Computed values

amorphous ternary oxide containing indium and gallium in a mole ratio of 1 to 2, Ga atom (bonded to 5 O; 3.48 Å from the defect) at an O vacancy holding two H (charge +2; as one H on metal and a hydroxyl; the missing O was bonded to 1 In and 2 Ga; nearest metals Ga at 1.8 Å, In at 2.1 Å, Ga at 2.2 Å, In at 3.3 Å and Ga at 3.6 Å) by r2SCAN meta-GGA (remark: not checked against measurements; a learned potential made the glass; the structure isn't a minimum in HSE06; without the cell's charged background, about 0.2 eV higher per unit of positive charge; with the core hole its sign may differ) -> initial-state Ga 1s binding-energy shift (relative to its element's mean in the defect-free film) 0.35 eV, initial-state Ga 1s binding-energy shift (relative to the same atom without the defect) 0.16 eV
the aqueous oxidation of the In-N bond of InCl2(H2O)-NH2 (a cluster model of InN) by H2O2, 3 further explicit waters, etchant at 1 mol/L, multistep oxidation by PBE0-D3(BJ)/SMD//B3LYP-D4 (remark: this method missed its lab check; the change with temperature is unreliable; the metal has fewer neighbors than in many solids, so may react far more easily than its film; the metal may hold too few waters; ωB97M-V's barriers on metals are below measured ones) -> log10 of the Eyring rate per bond in s⁻¹ (80 °C, 1 mol/L of etchant) -8.4
the reaction CH2N(CH2)CHC(CH2)O* → CH2NCHC(CH2)O* + CH2* on Cu(111) by harmonic transition-state theory on optB88-vdW//rev-vdW-DF2 (remark: the same calculation in rev-vdW-DF2 missed its lab check on barriers) -> log10 of the forward rate constant in s⁻¹ (200 °C) -1.3, log10 of the forward rate constant in s⁻¹ (300 °C) 1.4, log10 of the forward rate constant in s⁻¹ (400 °C) 3.3, log10 of the backward rate constant in s⁻¹ (300 °C, per site at unit coverages) 5.1
Hf$_{0.5}$Zr$_{0.5}$O$_2$:La (Pca2₁, 6.25% cation-site substitution, 1.56% of O sites vacant for charge balance), -3% biaxial strain relative to the polar phase's (001) plane, lowest-energy orientation for this phase, one Hf$_{15}$Zr$_{15}$La$_2$O$_{63}$ SQS cell by HSE06 on r²SCAN+rVV10 geometries (remark: not checked against measurements) -> highest filled level relative to the polar Pca21 film's (aligned at the anions) -0.10 eV, lowest empty level relative to the polar Pca21 film's (aligned at the anions) -0.26 eV
reaction PtBr(CO)$_2$(g) → PtBr(CO)(g) + CO(g) by PBE0-D3(BJ)//ωB97X-D3(BJ) (remark: not checked against measurements) -> bond dissociation energy at 0 K 1.19 eV
amorphous 1:3:6 indium-gallium-zinc oxide, Ga atom (neighbours O at 1.85, 1.86, 1.88 and 1.89 Å; nearest metal Ga at 2.95 Å; 5.09 Å from the defect) at an O vacancy holding one H (charge 0; as H on metal; the missing O was bonded to 1 Ga and 3 Zn; nearest metals Zn at 1.5 Å, Ga at 2.1 Å, Zn at 2.6 Å, Zn at 3.1 Å and Ga at 3.2 Å) by r2SCAN meta-GGA (remark: not checked against measurements; a learned potential made the glass; this method's Ga and In couplings were 30 to 70% too small in two measured radicals; the isotropic part lacks core polarization; this form is never the stable one in HSE06) -> isotropic ⁶⁹Ga hyperfine coupling 22.3 MHz, principal ⁶⁹Ga hyperfine value (smallest in size) 21.2 MHz, principal ⁶⁹Ga hyperfine value (middle in size) 21.8 MHz, principal ⁶⁹Ga hyperfine value (largest in size) 24.0 MHz
amorphous ternary oxide containing indium and gallium in a mole ratio of 1 to 1, In atom (bonded to 6 O; 2.80 Å from the defect) at an O vacancy holding one H (charge -1; as H on metal; the missing O was bonded to 3 In and 1 Ga; nearest metals Ga at 1.7 Å, In at 1.8 Å, In at 2.5 Å, Ga at 3.6 Å and Ga at 3.7 Å) by r2SCAN meta-GGA (remark: such values missed their lab check, which had only other elements; a learned potential made the glass; metals trap two of the electrons, and in HSE06 such forms are almost never as stable as charge +1) -> quadrupole coupling C_Q of ¹¹⁵In -176 MHz, field-gradient asymmetry η 0.25
CH$_2$CCH(ads) → CHCCH(ads) + H(ads) on the Ru(10$\bar{1}$1) surface by harmonic transition-state theory on r²SCAN+rVV10//rev-vdW-DF2 (remark: the same calculation in rev-vdW-DF2 missed its lab check on barriers) -> log10 of the forward rate constant in s⁻¹ (200 °C) 10.2, log10 of the forward rate constant in s⁻¹ (300 °C) 10.7, log10 of the forward rate constant in s⁻¹ (400 °C) 11.1, log10 of the backward rate constant in s⁻¹ (300 °C, per site at unit coverages) 5.1
interstitial H in amorphous In-Ga-Zn oxide (In:Ga:Zn = 2:1:3), mean over O sites bonded to 1 In + 2 Ga by r2SCAN meta-GGA (remark: a learned potential made the glass; not checked against measurements) -> energy relative to the average O site (charge +1) -0.04 eV
indium gallium zinc oxide (space group P2/m), (Li$_\text{Zn}$–Li$_\text{Zn}$) defect complex, ordered-cation model, ground-state structure for each q by HSE06 hybrid DFT (remark: the supercell may bias an open shell's anisotropy; not checked against measurements) -> slope of the formation energy with tensile biaxial strain in the (001) plane (charge -1, Fermi level at the valence band top) -22 meV/%, slope of the formation energy with tensile strain under uniaxial stress along [100] (charge -1, Fermi level at the valence band top) -10 meV/%
the gas-phase reaction B(iBu)Cl2 → BCl2 + iBu by PBE0-D3(BJ) (remark: not checked against measurements) -> bond dissociation enthalpy at 298 K 419.2 kJ/mol, reaction entropy at 298 K and 1 bar 188 J/(mol K)
OH-terminated α-cristobalite SiO$_2$(101) with 4.9 single Si-OH groups per nm², band of the bend of OH bonded to Si (the lower in wavenumber of 2 such; 2 modes per cell) at the reacting site after the step Hf-O-H* + HfCl4 → Hf-O-HfCl3* + HCl (earlier: HfCl4 binds at O-H and loses Cl as HCl, then H2O replaces the grafted group's Cl with OH, releasing HCl (three times)), 1.6 nm² surface cell by r²SCAN+rVV10 (remark: not checked against measurements; the product may have lower forms; less sure, as it couples to atoms that were held) -> infrared intensity (per cell, field normal to the surface) 81 km/mol
β-trisilicon tetranitride, Zr$_\text{Si}$ center by HSE06 hybrid DFT (remark: a further charge may be stable; the carriers may be the host's own; a charge may not be stable) -> lowest stable charge -4 e
Si–N bond-breaking reaction between H$_2$PO$_4$⁻ and a cluster mimicking silicon nitride (SiF$_3$-NHSiH$_3$) under aqueous conditions, 3 additional explicit H₂O, etchant at 1 mol L⁻¹, associative reaction path by r²SCAN-D4/SMD//B3LYP-D4 (remark: this method missed its lab check; the change with temperature is unreliable; ωB97M-V's Si-N barriers are far below those from measured etch rates) -> log10 of the Eyring rate per bond in s⁻¹ (80 °C, 1 mol/L of etchant) 7.8, log10 of the Eyring rate per bond in s⁻¹ (160 °C, 1 mol/L of etchant) 7.5
aqueous [Co(S2O3)(H2O)5], octahedral, quartet, ligand bound by 1 S; ligand, in any protonation state: thiosulfate by ωB97M-V/SMD//B3LYP-D4 with no outer waters -> HOMO energy -8.695 eV, LUMO energy (may be a diffuse state) 0.488 eV, continuum solvation energy -305.4 kJ/mol, dipole moment 27.73 D
the gas-phase dissociative electron attachment e⁻ + CF3OCH3 → CF3⁻ + OCH3, parent molecule: methyl trifluoromethyl ether by B2GP-PLYP-D3(BJ)//ωB97X-D3(BJ) (remark: not checked against measurements) -> thermochemical threshold energy at 0 K 2.71 eV
intermediate in the aqueous cleavage of the Si-O bond of Si(OSiH3)2(OH)-OSiH3 (a cluster model of SiO2) by water (helped by H3PO4), 3 further explicit waters, etchant at 1 mol/L, associative path; at this point: adduct by ωB97M-V/SMD//B3LYP-D4 -> Si-O Wiberg bond order (bond to the leaving group) 0.71, intrinsic atomic orbital charge on the central Si 1.88 e, intrinsic atomic orbital charge on the leaving O -1.01 e
Br/h-BN (one atom on a free-standing monolayer with a single N vacancy), the relaxed defect's two sides differ, and one is called the upper by r²SCAN+rVV10 (remark: the atom probably desorbs more easily than it passes; assumes that the spin changes freely) -> zero-point correction to the barrier to pass through the sheet from where it lands (from above) 0.02 eV
wurtzite zinc monoxide, Co$_\text{i}$ center, lowest-energy state along the hop path by HSE06 hybrid DFT (remark: a rival form or path lies close; the supercell may bias an open shell's anisotropy; a doubtful electronic state; not checked against measurements) -> lowest principal value of the elastic dipole (positive if it expands the crystal) (charge +2, Fermi level at the valence band top) 8.4 eV, middle principal value of the elastic dipole (positive if it expands the crystal) (charge +2, Fermi level at the valence band top) 13.9 eV, highest principal value of the elastic dipole (positive if it expands the crystal) (charge +2, Fermi level at the valence band top) 13.9 eV
an isolated pair of neutral Be and Ga atoms, lowest electronic state found, spin-unrestricted by scalar-relativistic r²SCAN -> expectation value of S² (0.35 Å apart) 0.76, expectation value of S² (0.4 Å apart) 0.76, expectation value of S² (0.45 Å apart) 0.76, expectation value of S² (0.5 Å apart) 0.76, expectation value of S² (0.6 Å apart) 0.76, expectation value of S² (0.7 Å apart) 3.75
gas-phase dissociative ionization e⁻ + SbH2(OMe) → SbH2⁺ + OCH3 + 2 e⁻ by PBE0-D3(BJ)//ωB97X-D3(BJ) (remark: not checked against measurements) -> thermochemical threshold energy at 0 K 11.28 eV
elemental tantalum (space group Im$\bar{3}$m), Ga_Ta at the (112) CTB, translated along the interface relative to the ideal geometry by PBEsol on r²SCAN geometries (remark: not checked against measurements; the reference site may not be converged) -> segregation energy (on the site nearest the fault plane, negative if bound) -0.123 eV
Pd in place of one Ru atom 4.3 Å below the Al-terminated RuAl(100) surface by rev-vdW-DF2 (remark: this method missed its lab check on pure metals) -> substitution energy (Pd taken from solid Pd, Ru returned to solid Ru) -0.99 eV
electron-attachment-induced cleavage of vapor-phase RuOBr$_2$ into neutral RuBr$_2$ and the atomic oxygen anion by CCSD(T)//ωB97X-D3(BJ) (remark: not checked against measurements; some of this molecule's thresholds have a large triples correction; a ground state's spin is unsure; spin-contaminated) -> thermochemical threshold energy at 0 K 3.06 eV
isolated neutral Cl–Ge atom pair, lowest unrestricted SCF solution located by scalar-relativistic CCSD(T) (remark: unlike r2SCAN's) -> net number of unpaired spins (0.5 Å apart) 1
Gd/Ta co-doped tetragonal HfO$_2$ (P42/nmc) with 6.25% Gd and 6.25% Ta on the cation sites, zero pressure, one Hf$_{28}$Gd$_2$Ta$_2$O$_{64}$ SQS by DFT (PBEsol) (remark: not checked against measurements; the tetragonal cell is distorted, and is tetragonal only on average) -> mean optical permittivity 5.19
attack of HF$_2$⁻ in water that breaks the Si-Si bond of Si(OSiH$_3$)$_3$-SiH$_3$ (a model cluster for native-oxide-covered silicon), 3 additional explicit H₂O, etchant at 1 mol L⁻¹, associative reaction path by PBE0-D3(BJ)/SMD//B3LYP-D4 (remark: this method missed its lab check) -> Gibbs energy of the product complex relative to the separated reactants (25 °C) -77.0 kJ/mol
t-phase Hf$_{0.5}$Zr$_{0.5}$O$_2$ (P42/nmc) with 12.5% Y (cation-site basis) and 3.12% compensating O vacancies (O-site basis), 0% biaxial strain relative to the polar phase's (111) plane, lowest-energy orientation for this phase, one Hf$_{14}$Zr$_{14}$Y$_4$O$_{62}$ SQS cell by r²SCAN+rVV10 (remark: the tetragonal cell is distorted, and is tetragonal only on average) -> density 7.853 g/cm³, effective polar phonon frequency 272 cm-1
bare TiN(100) surface, reaction WF6 → WF6* (between the inhibitors) at a full inhibitor layer of acetylacetone (enol) (bound by Hacac → C5H7O2* + ½ H2; 3.4 per nm²), less one molecule per cell,, 1.78 nm² supercell, gas pressure 10 Pa by transition-state theory on r²SCAN+rVV10 (remark: not checked against measurements; from a constrained structure, not a true saddle; its electronic state is in doubt; the adsorbed precursor is ionized, so this holds only at about one per cell; the top may be a constrained point on the way into the layer; with estimated vibrations) -> log10 of the prefactor of the reaction from the adsorbed state in s⁻¹ (400 °C) 12.2, log10 of the rate constant of the reaction from the adsorbed state in s⁻¹ (400 °C) 9.9
unsupported (111) nanosheet comprising 4 cationic layers of orthorhombic Pca21-HfO$_2$, polar axis: c, supercell: 1×2, negative-to-positive face transfer: 1 O²⁻ per 90 Å² by r²SCAN+rVV10 (remark: the same calculation in HSE06 missed its lab check; the k-mesh can miss a band edge) -> ionisation energy (from the bulk band edge, polarization's positive face) 7.64 eV, ionisation energy (from the bulk band edge, polarization's negative face) 7.28 eV
surface-bound CH$_3$CH(CH$_3$)CH$_3$ on (001)-oriented, Mo/N-terminated beta-phase Mo$_2$N by detailed balance with unit sticking on rev-vdW-DF2 (remark: this method missed its lab check on binding energies) -> log10 of the desorption rate constant in s⁻¹ (200 °C) 10.1, log10 of the desorption rate constant in s⁻¹ (300 °C) 11.0, log10 of the desorption rate constant in s⁻¹ (400 °C) 11.6
4H-carborundum (space group P6$_3$mc), H in an interstitial position paired with a vanadium atom occupying a Si lattice site, 4H polytype, charge +1, C1 but nearly Cs symmetry, local vibrational mode: the highest of 2, mainly a stretch of C-H by RPBE at r²SCAN's lattice (remark: rough, as the stretch pulls hard on its neighbours) -> harmonic wavenumber 2931 cm-1